Simulation summary

formula & symmetry & system & measured & functional & remark & result \\
\hline
V4Mn3C2 & I4/mmm & - & - & r2SCAN meta-GGA & - & cell volume per atom 11 Å3/atom \\
Ag3F12Fe3Ga2O3 & R32 & - & - & r2SCAN meta-GGA & - & largest local moment 3.72 μ_B; magnetization 0.00 T; lowest energy among non-FM spin configurations, referenced to FM -279.5 meV per magnetic atom \\
CuPdTe3 & P3m1 & no spin & - & r2SCAN+rVV10 & - & mass per unit volume 7.22 g/cm^3; cohesive energy E_c 3.40 eV per atom; N(E_F) 0.335 per eV per atom \\
zinc-blende ILi & - & - & ILi (NaCl structure, Fm-3m): band gap 6.1 eV & HSE06 hybrid DFT & - & calculated direct gap E_g^dir 5.41 eV \\
Al2O4V & P4_122 & (103) surface & - & r2SCAN meta-GGA & may be polar & surface energy γ 1.9 J/m^2 \\
F6NbY & P312 & - & - & r2SCAN meta-GGA & - & cell volume per atom 17 Å3/atom \\
Ba2Ge & Pnma & - & - & r2SCAN meta-GGA & - & mass per unit volume 4.86 g/cm^3; energy relative to the most stable decomposition products 37 meV per atom; cohesive energy E_c 3.25 eV per atom; N(E_F) 0.01 per eV per atom \\
Ga8Ho3InRu3 & Pm-3m & - & - & PBEsol+DMFT at 600 K with a fixed double counting, paramagnetic & 4f levels left out; 4f moments left out & paramagnetic DMFT band gap 0.0 eV; DMFT mass renormalization 1.10; γ per formula unit (DMFT) 14.7 mJ/(mol K²); instantaneous local moment (DFT+DMFT) 1.47 μ_B; long-time local moment from DMFT 0.10 μ_B \\
Be2GaMnNi4 & P4/mmm & - & - & r2SCAN meta-GGA & - & cell volume per atom 10 Å3/atom \\
Ca7B2 & P2/m & - & - & r2SCAN meta-GGA & - & cell volume per atom 34 Å3/atom \\
C3Re2Ta3 & I4/mmm & - & - & r2SCAN meta-GGA & - & bulk modulus B 349 GPa \\
HgS2Zn & I-42d & (103) surface & - & r2SCAN+rVV10 & - & surface energy γ 0.6 J/m^2 \\
Mn4Pd3Zn & Pmmm & - & - & r2SCAN meta-GGA & - & mass per unit volume 8.58 g/cm^3; energy relative to the most stable decomposition products 50 meV per atom; cohesive energy E_c 3.73 eV per atom; N(E_F) 0.35 per eV per atom \\
CoRu3 & P6_3/mmc & - & - & r2SCAN meta-GGA & - & shear modulus 158 GPa; E 401 GPa \\
LiZr8CoPd8Pb8 & F-43m & - & - & r2SCAN meta-GGA & - & cell volume per atom 21 Å3/atom \\
Cu2MgSnS4 & I-4 & (101) surface & - & r2SCAN+rVV10 & - & surface energy γ 0.7 J/m^2 \\